r2SCAN gives Al9Zn2Sr3 (Immm) an ε_2^inter(0.5 eV) of 95, an ε_2^inter(0.75 eV) of 52, an ε_2^inter(1 eV) of 36, an ε_2^inter(1.25 eV) of 29, an ε_2^inter(1.5 eV) of 26 and an ε_2^inter(2 eV) of 28. r2SCAN gives Ru2AlSn (Fm-3m) a compression modulus of 216 GPa. r2SCAN gives In8Au2Rh3 (Cmmm) an ε_2^inter(3 eV) of 13 and an ε_2^inter(5 eV) of 6.1. r2SCAN gives ZrBiSbO6 (P-31c) an antimony 5s occupation number per atom of 0.7, an occupied Sb 5s band centre relative to the VBM of -8.24 eV, an antimony 5p occupation number per atom of 1.0, an occupied Sb 5p band centre relative to the VBM of -5.14 eV, an oxygen 2p occupation number per atom of 5.0 and an occupied O 2p band centre relative to the VBM of -2.93 eV. r2SCAN gives WNa5O6 (C2/m) an E_form of -1.9 eV per atom. r2SCAN predicts that WCe3N6 (Cmc21) has a nitrogen 2p occupation number per atom of 3.8 and an occupied N 2p band centre relative to the VBM of -1.93 eV. r2SCAN+rVV10 gives AgLaCaSe3 (P21/m) a principal component of the electric field gradient at the lanthanum site of -2.21 ×10²¹ V/m², a quadrupole asymmetry parameter for lanthanum of 0.11, a La NQCC (absolute value) of 11.0 MHz and a max. NQR freq. (La) of 2.35 MHz. r2SCAN gives Ag4Mg5 (I4/mmm) a mean Mg Bader volume of 9.5 Å^3 and a mean Ag Bader volume of 30.0 Å^3. r2SCAN gives AgTiZr2 (P4/mmm) an ε_2^inter(0.5 eV) of 58, an ε_2^inter(0.75 eV) of 40, an ε_2^inter(1 eV) of 37, an ε_2^inter(1.25 eV) of 53, an ε_2^inter(1.5 eV) of 50 and an ε_2^inter(2 eV) of 25. r2SCAN+rVV10 predicts that ZrNp3Rb3Se8 (R-3m) has a VB effective density of states at 300 K of 6.8e+19 per cm³, a VB1–VB2 splitting in the spin channel of the VBM of 0.00 eV and an energy distance to the opposite-spin VBM of 1.53 eV. r2SCAN+rVV10 predicts that La3As2Se (Immm) has a product of resistivity and electron mean free path along the least favourable axis of 29.5 ×10⁻¹⁶ Ω m². r2SCAN+U gives FeAg2GdO4 (P-3m1) an electron band mass of 9.40 m_0. r2SCAN gives Zn (R-3m) a mean Zn Bader volume of 14.6 Å^3. r2SCAN predicts that Sn2Pd2NbY (Pmn21) has an average partial charge on yttrium by Bader partitioning of 1.70 e, an average partial charge on niobium by Bader partitioning of 1.29 e, an average partial charge on palladium by Bader partitioning of -1.31 e and an average partial charge on tin by Bader partitioning of -0.18 e. r2SCAN predicts that SrI2-type CaCl2 has a stiffness matrix element C44 of 19.3 GPa, a stiffness matrix element C55 of 15.8 GPa and a stiffness matrix element C66 of 15.1 GPa. r2SCAN+rVV10 predicts that OsCs2O2Cl4 (I4/mmm) has a closest Os–O contact distance of 1.74 Å, a closest Os–Cl contact distance of 2.40 Å and a closest Cs–Cl contact distance of 3.52 Å.